With DFT-r2SCAN, we obtain for LiMg3Ga3Te8 in P-4 a K_0 of 32 GPa.
With DFT-HSE06, we obtain for Cu3Sb4Y3 in I-43d a computed smallest direct gap of 0.69 eV and a computed electronic band gap E_g with SOC included of 0.50 eV.
With DFT-r2SCAN, we obtain for NiCo4Te4 in P-1 an elastic shear modulus of 15 GPa and a Young's modulus (Y) of 41 GPa.
With r²SCAN+rVV10, we obtain for the (0001) surface of PtTe3 in P-3m1 an electron work function of 4.5 eV.
Calculations on LaAlN2 in P4/nmm with DFT-r2SCAN yield a net spin moment of 0.0 Bohr magnetons per atom.
With DFT-r2SCAN, we obtain for Hf2N5RbZr2 in P63/mmc a crystal elongation from the Wulff construction of 1, a relative area of the most exposed facet family in the Wulff construction of 74 % and a ⟨γ⟩_Wulff of 0.83 J m⁻².
With DFT-HSE06, we obtain for BaLa2O4 in P1 a computed band gap E_g of 4.5 eV.
With DFT-r2SCAN, we obtain for the (100) surface of LuCuS2 in Pnma a surface energy γ of 0.7 J m⁻².
Calculations on the (110) surface of Hf2ReRh in Fm-3m with DFT-r2SCAN yield an electron work function of 4.4 eV.
With RPBE, we obtain for AlNiPt6 (112) in P4/mmm an E_ad of H using RPBE of -0.44 eV, an OH adsorption energy (RPBE) of 0.02 eV and an E_ads(H) − E_ads(OH) (RPBE) of -0.46 eV.
Calculations on Ca2La12PtTe13 in R-3 with DFT-HSE06 yield a computed band gap E_g of 0.0 eV.
With DFT-PBEsol, we obtain for Mg2N5Zr3 (100) in Immm a surface energy γ of 1.4 J m⁻².
With r²SCAN+rVV10, we obtain for S2SbSe2Sn in P-3m1 a formation enthalpy of -0.3 eV/atom.
With r²SCAN+rVV10, we obtain for B2BaO4 in Pbcn a formation enthalpy of -2.9 eV/atom.
With DFT-HSE06, we obtain for Bi2O6SnTl2 in P-3 a computed smallest direct gap of 3.16 eV.
With r²SCAN+rVV10, we obtain for InN in P63mc a ρ_calc of 6.91 g/cm³, a decomposition energy ΔE_d (compound minus competing phases) of 9 meV/atom and an E_coh per atom of 3.86 eV/atom. As measured, InN (wurtzite, P63mc) has a density of 6810 kg/m³ (300 K) and a cohesive energy of 3.99 eV per atom.